Crystal & Space group & Case & Functional & Remark & E_f [eV] \\
\hline
HfTiW4 & F-43m & neutral W-on-Hf antisite, 24-atom cell, from the pure elements & AM05 & doubtful: it includes the strain energy of another functional's geometry & 1.9 \\
TaTiSi4 & Amm2 & neutral Ta vacancy, vs. pure elements, 30 atoms/cell & GGA-PBE & doubtful: it includes the strain energy of another functional's geometry & 1.0 \\
thorium diantimonide (ThSb2) & Cmme & neutral interstitial B atom, +1.5% biaxial (110) strain, 24-atom supercell, Sb-rich conditions & GGA-PBEsol & doubtful & 1.3 \\
SrCaIr3O8 & R3m & neutral Ca-on-Ir antisite, 26-atom cell, from the pure elements & PET-OMAD-S (machine-learned potential) & - & -4.5 \\
tetrarooseveltite (bismuth orthoarsenate) & - & neutral interstitial Cu atom, vs. pure elements, 24 atoms/cell & SevenNet-l3i5+D3(BJ) (machine-learned potential) & - & 2.9 \\
ordered Al1.5Ga0.5O3 & R3 & neutral Al vacancy (site 1 of 3), vs. pure elements, 40 atoms/cell & MACE-MPA-0 (machine-learned potential) & - & 11.9 \\
MgKP & P4/nmm & neutral Mg vacancy, vs. pure elements, 24 atoms/cell & r²SCAN & doubtful: it includes the strain energy of another functional's geometry & 3.8 \\
ordered Hf0.75Zr0.25O2 & I-42m & neutral Hf vacancy (site 2 of 2), vs. pure elements, 24 atoms/cell & GGA-PBEsol & - & 17.1 \\
ordered In0.5Ga0.5P0.5As0.5 & R3m & neutral antisite As on the In sublattice, biaxially strained by -0.75% in the (0001) plane (ordered-cell indices), supercell of 28 atoms, chemical potentials of the pure elements & GGA-PBE & - & 1.6 \\
Ta3ZrC4 & Pm-3m & neutral Ta vacancy, vs. pure elements, 32 atoms/cell & PET-MAD-S 1.6 (machine-learned potential) & - & 5.0 \\
LiNbO3-type lithium metatantalate & - & neutral interstitial H atom, vs. pure elements, 40 atoms/cell & GGA-PBEsol & - & 1.2 \\
PbSiGe2 & R3m & neutral Ge vacancy (next to 3 Pb and 1 Si), vs. pure elements, 28 atoms/cell & revPBE & doubtful: it includes the strain energy of another functional's geometry & -0.9 \\
NaCl-type yttrium monoantimonide & - & neutral Sb self-interstitial, supercell size: 32 atoms, chemical potential limit: Y-rich & PET-MAD-S 1.6 (machine-learned potential) & - & 7.3 \\
beta-Si3N4 & P63/m & neutral N vacancy (site 1 of 2), 28-atom cell, Si-rich & DFT-LDA & doubtful: it includes the strain energy of another functional's geometry & 3.6 \\
ordered HfSn0.25Ge0.25Si0.5O4 & P-4m2 & neutral O self-interstitial, vs. pure elements, 24 atoms/cell & MACE-MPA-0 (machine-learned potential) & - & 2.1 \\
CuAl & R-3m & neutral Cu vacancy, supercell size: 32 atoms, chemical potential limit: Al-rich & MACE-MPA-0 (machine-learned potential) & - & 0.6 \\
Ga2Al2SiO8 & C2/m & neutral O vacancy (next to 1 Ga and 2 Si), 26-atom cell, from the pure elements & PBE+D3 & doubtful: it includes the strain energy of another functional's geometry & 4.3 \\
CoSr2LiN2 & P4_2/mnm & neutral N vacancy, vs. pure elements, 24 atoms/cell & DFT-LDA & doubtful: it includes the strain energy of another functional's geometry & 4.0 \\
dirhodium phosphide (Rh2P) & Fm-3m & neutral P vacancy, supercell size: 24 atoms, chemical potential limit: Rh-rich & PET-MAD-S 1.6 (machine-learned potential) & - & 2.7 \\
W2GaCuO8 & P2 & neutral W vacancy (6-fold site), vs. pure elements, 24 atoms/cell & GGA-PBEsol & doubtful & 11.8 \\
In2Ga2AsSb3 & P1 & neutral Ga vacancy (next to 4 Sb), 32-atom cell, from the pure elements & MACE-MPA-0 (machine-learned potential) & - & 1.2 \\
NaLiAl2O4 & C2/m & neutral O vacancy (6-fold site), 32-atom cell, from the pure elements & DFT-LDA & doubtful: it includes the strain energy of another functional's geometry & 7.3 \\
Al2GaAs3 & Cm & neutral As vacancy (site 3 of 6), vs. pure elements, 36 atoms/cell & GGA-PBEsol & - & 3.5 \\
PdK2H4 & I4/mmm & neutral H vacancy (2-fold site), vs. pure elements, 35 atoms/cell & GGA-PBEsol & - & 0.4 \\